- Ga₂Al₂TeSe₃ in P3m1, neutral selenium vacancy (VSe) (site 2 of 6), 48-atom cell, μ_i = μ_i(pure element): rev-vdW-DF2 defect formation energy 2.89 eV
- VPt₇(1 0 0) surface in I4/mmm, d_slab = 3.9 Å: r2SCAN work function φ 5.61 eV
- Mg3Zn9Al2 in Immm: HSE06 (remark: doubtful: it includes the strain energy of another functional's geometry) formation enthalpy -0.01 eV per atom
- Ti₂Ir₂Co₂ZnAl in P4̄m2, neutral iridium antisite on the titanium site (IrTi) (site 2 of 2), 32 atoms/cell: r2SCAN average outward movement of the atoms coordinating the defect site -0.015 Å, maximum atomic displacement in the host lattice 0.027 Å
- ordered Ba₀.₂Sr₀.₈O(0 1 0) surface in C2/m, d_slab = 7.3 Å: HSE06 calculated lowest direct band-gap energy E_dir 2.775 eV
- BeZnTe₂(0 1 0) surface in Pmc2₁, d_slab = 21.4 Å: r2SCAN surface formation energy 0.35 J/m2
- Ta₄Nb₃(0001) surface in R3̄m, d_slab = 6.6 Å: r2SCAN+SOC surface formation energy 2.90 J/m2
- Ti₆Co₅Cu(0 0 1) surface in Immm, d_slab = 12.5 Å: PBEsol net magnetic moment μ 0.06 μ_B/atom
- SrCaSn2Te4 in P2/m, Ga substituting for Sn (site 1 of 2), 1 in 8: PBEsol substitution energy 0.78 eV
- CaYSe₂ in P4/mmm, sulfur incorporated on the selenium sublattice (SSe) (next to 4 Ca and 2 Y), 12.5% S-doped: rMS-RPBEl electronic density of states near the Fermi level (within about 0.4 eV) 0.312 states/eV per atom
- CaPdIn₅ in P4/mmm, neutral indium antisite on the calcium site (InCa), 28-atom cell, μ_i = μ_i(pure element): HSE06 (remark: doubtful: it includes the strain energy of another functional's geometry) defect formation energy 2.29 eV
- In₃Ga₂AlAs₆ in Pm, neutral arsenic antisite on the gallium site (AsGa) (site 1 of 2), 24-atom cell, μ_i = μ_i(pure element): PET-OMAD-S (machine-learned potential) defect formation energy 1.59 eV
- Sr₂CdTeO₆(0 1 0) surface in C2/m, d_slab = 5.7 Å: r2SCAN surface formation energy 1.13 J/m2
- cesium tetrafluoroantimonate(III) in C2, (1 0 0)-oriented surface, d_slab = 3.8 Å: SevenNet-0+D3(BJ) (machine-learned potential) surface formation energy 0.21 J/m2
- CrPt4 in C2/m: PBEsol cell length a 8.657 Å, b 3.863 Å, unit cell dimension c 6.120 Å
- AlB2-type yttrium diboride, barium incorporated on the yttrium sublattice (BaY), 1/8 substitution: SG4 (remark: doubtful: it includes the strain energy of another functional's geometry) substitution energy 4.75 eV